[r²SCAN] BAs (space group F-43m) doped with Se to 2.3×10²¹ cm⁻³ (6.25% substitution of As), neutral dopants in a periodic supercell, undoped r2SCAN lattice parameters (remark: not checked against measurements): average linear lattice strain if the cell were allowed to relax = 0.096 %, ratio of linear lattice strain to dopant concentration, ε/N = 0.42 Å3, theoretical bandgap shift caused solely by the dopants' lattice strain = 0.003 eV
[r²SCAN] rutile GeO2 (P42/mnm) doped with Cl on 1.04% of the O sites (7.5×10²⁰ cm⁻³), neutral dopants in a periodic supercell, undoped r2SCAN lattice parameters (remark: not checked against measurements): average linear lattice strain if the cell were allowed to relax = 0.483 %, strain along the c axis if the cell were allowed to relax = 0.411 %, eigenstrain perpendicular to the c axis = 0.518 %, ratio of linear lattice strain to dopant concentration, ε/N = 6.47 Å3, theoretical bandgap shift caused solely by the dopants' lattice strain = -0.193 eV
[r²SCAN] InP (F-43m) with B on 6.25% of the In sites (1.2×10²¹ cm⁻³), periodic array of neutral dopants, at the undoped r2SCAN+rVV10 lattice (remark: not checked against measurements): average linear lattice strain if the cell were allowed to relax = -1.422 %, ratio of linear lattice strain to dopant concentration, ε/N = -11.60 Å3, theoretical bandgap shift caused solely by the dopants' lattice strain = 0.249 eV
[r²SCAN] Si (Fd-3m) with Se on 3.12% of the Si sites (1.5×10²¹ cm⁻³), periodic array of neutral dopants, at the undoped r2SCAN lattice: average linear lattice strain if the cell were allowed to relax = 0.213 %, ratio of linear lattice strain to dopant concentration, ε/N = 1.37 Å3
[r²SCAN] InAlP2 (P-4m2) doped with cadmium to 6.8×10²⁰ cm⁻³ (6.25% of the aluminum sites), ordered-alloy model, periodic arrangement of neutral dopant atoms, cell size and shape as in the undoped r2SCAN bulk (remark: not checked against measurements): average linear lattice strain if the cell were allowed to relax = 0.225 %, strain along the c axis if the cell were allowed to relax = 0.248 %, eigenstrain perpendicular to the c axis = 0.214 %, ratio of linear lattice strain to dopant concentration, ε/N = 3.31 Å3, theoretical bandgap shift caused solely by the dopants' lattice strain = 0.011 eV
[r²SCAN] cubic BN (F-43m) with Zn at 3.12% of the B positions and a dopant density of 2.7 × 10²¹ /cm³, neutral dopants in a periodic supercell, undoped r2SCAN lattice parameters (remark: not checked against measurements): average linear lattice strain if the cell were allowed to relax = 0.853 %, ratio of linear lattice strain to dopant concentration, ε/N = 3.21 Å3, theoretical bandgap shift caused solely by the dopants' lattice strain = -0.034 eV